r²SCAN gives Ni3Cu2Zn3 [Immm] an enthalpy of formation of -0.2 eV/atom.